First-principles data

BiMg₂Pd (Pmma)
functional: DFT-r2SCAN
reflectance (450 nm): 59 %
reflectance (550 nm): 58 %
reflectance (633 nm): 66 %
reflectance (650 nm): 68 %

Au₁₅In₂Sr₂ (R3̄m)
functional: DFT-r2SCAN
reflectance (450 nm): 52 %
reflectance (550 nm): 62 %
reflectance (633 nm): 70 %
reflectance (650 nm): 71 %

Ba₂BiGa₃In₄ (P4̄m2)
functional: DFT-r2SCAN
reflectance (450 nm): 62 %
reflectance (550 nm): 60 %
reflectance (633 nm): 60 %
reflectance (650 nm): 60 %

Ir₆MgTi₅ (Immm)
functional: DFT-r2SCAN
reflectance (450 nm): 55 %
reflectance (550 nm): 54 %
reflectance (633 nm): 54 %
reflectance (650 nm): 54 %

CaGaMg₂ (Cmcm)
functional: DFT-r2SCAN
reflectance (450 nm): 71 %
reflectance (550 nm): 70 %
reflectance (633 nm): 68 %
reflectance (650 nm): 68 %

HoPdTl (P6̄2m)
functional: DFT-r2SCAN
reflectance (450 nm): 44 %
reflectance (550 nm): 54 %
reflectance (633 nm): 50 %
reflectance (650 nm): 50 %

VCrZn4 (F-43m)
functional: DFT-r2SCAN
reflectance (450 nm): 53 %
reflectance (550 nm): 55 %
reflectance (633 nm): 53 %
reflectance (650 nm): 54 %

InLu₂Ni₂ (P4/mbm)
functional: DFT-r2SCAN
reflectance (450 nm): 54 %
reflectance (550 nm): 57 %
reflectance (633 nm): 57 %
reflectance (650 nm): 57 %

Cu₂GaLa (R3̄m)
functional: DFT-r2SCAN
reflectance (450 nm): 46 %
reflectance (550 nm): 51 %
reflectance (633 nm): 60 %
reflectance (650 nm): 61 %

Ge₂PtRb (Cmcm)
functional: DFT-r2SCAN
reflectance (450 nm): 37 %
reflectance (550 nm): 46 %
reflectance (633 nm): 43 %
reflectance (650 nm): 43 %

Ca3ZnIn3Ge2 (P-62m)
functional: DFT-r2SCAN
reflectance (450 nm): 60 %
reflectance (550 nm): 62 %
reflectance (633 nm): 62 %
reflectance (650 nm): 61 %

Sr3Cu4Ge4 (Immm)
functional: DFT-r2SCAN
reflectance (450 nm): 36 %
reflectance (550 nm): 46 %
reflectance (633 nm): 48 %
reflectance (650 nm): 49 %

NaO₈Rh₃Tl₂ (R3m)
functional: DFT-r2SCAN
reflectance (450 nm): 31 %
reflectance (550 nm): 24 %
reflectance (633 nm): 20 %
reflectance (650 nm): 18 %

Ag₈Al₂Zn (C2/m)
functional: DFT-r2SCAN
reflectance (450 nm): 63 %
reflectance (550 nm): 68 %
reflectance (633 nm): 78 %
reflectance (650 nm): 80 %

CaCu2P2 (P4/nmm)
functional: DFT-r2SCAN
reflectance (450 nm): 36 %
reflectance (550 nm): 31 %
reflectance (633 nm): 35 %
reflectance (650 nm): 39 %

Ba2Rh3PtSn4 (P-4m2)
functional: DFT-r2SCAN
reflectance (450 nm): 42 %
reflectance (550 nm): 52 %
reflectance (633 nm): 56 %
reflectance (650 nm): 57 %

IrNTi₃ (Imma)
functional: DFT-r2SCAN
reflectance (450 nm): 43 %
reflectance (550 nm): 44 %
reflectance (633 nm): 49 %
reflectance (650 nm): 50 %

C₂GaV₄Zn (P6̄m2)
functional: DFT-r2SCAN
reflectance (450 nm): 52 %
reflectance (550 nm): 54 %
reflectance (633 nm): 50 %
reflectance (650 nm): 51 %

Rh₉Si₂Ti₃Y₃ (P6̄2m)
functional: DFT-r2SCAN
reflectance (450 nm): 50 %
reflectance (550 nm): 51 %
reflectance (633 nm): 52 %
reflectance (650 nm): 53 %

Ag₆AlSr₁₂ (Im3̄)
functional: DFT-r2SCAN
reflectance (450 nm): 57 %
reflectance (550 nm): 58 %
reflectance (633 nm): 59 %
reflectance (650 nm): 58 %

BiP₂S₃Sc₆ (C2/m)
functional: DFT-r2SCAN
reflectance (450 nm): 34 %
reflectance (550 nm): 33 %
reflectance (633 nm): 32 %
reflectance (650 nm): 31 %

HRh₃Sn (Pm3̄m)
functional: DFT-r2SCAN
reflectance (450 nm): 61 %
reflectance (550 nm): 66 %
reflectance (633 nm): 63 %
reflectance (650 nm): 63 %

GdCdSn2 (P4/mmm)
functional: DFT-r2SCAN
reflectance (450 nm): 60 %
reflectance (550 nm): 63 %
reflectance (633 nm): 65 %
reflectance (650 nm): 66 %

BSZr₂ (R3̄m)
functional: DFT-r2SCAN
reflectance (450 nm): 44 %
reflectance (550 nm): 42 %
reflectance (633 nm): 43 %
reflectance (650 nm): 43 %

Y2AlSiC (P21/m)
functional: DFT-r2SCAN
reflectance (450 nm): 44 %
reflectance (550 nm): 43 %
reflectance (633 nm): 45 %
reflectance (650 nm): 46 %

Ga₃Nb₂Zr₃ (P6₃/mcm)
functional: DFT-r2SCAN
reflectance (450 nm): 49 %
reflectance (550 nm): 56 %
reflectance (633 nm): 56 %
reflectance (650 nm): 56 %

Co3Pd (I4/mmm)
functional: DFT-r2SCAN
reflectance (450 nm): 65 %
reflectance (550 nm): 62 %
reflectance (633 nm): 67 %
reflectance (650 nm): 67 %

Rh6IrGa (P4/mmm)
functional: DFT-r2SCAN
reflectance (450 nm): 70 %
reflectance (550 nm): 77 %
reflectance (633 nm): 78 %
reflectance (650 nm): 78 %

Ca₃Cu₄Zn₂ (C2/m)
functional: DFT-r2SCAN
reflectance (450 nm): 62 %
reflectance (550 nm): 72 %
reflectance (633 nm): 69 %
reflectance (650 nm): 69 %

Al₂NNiTa₃ (Fd3̄m)
functional: DFT-r2SCAN
reflectance (450 nm): 46 %
reflectance (550 nm): 51 %
reflectance (633 nm): 53 %
reflectance (650 nm): 53 %

Pd8PtZn2 (C2/m)
functional: DFT-r2SCAN
reflectance (450 nm): 62 %
reflectance (550 nm): 66 %
reflectance (633 nm): 68 %
reflectance (650 nm): 69 %

SeSiTe (C2/m)
functional: r²SCAN+rVV10
reflectance (450 nm): 19 %
reflectance (550 nm): 30 %
reflectance (633 nm): 41 %
reflectance (650 nm): 41 %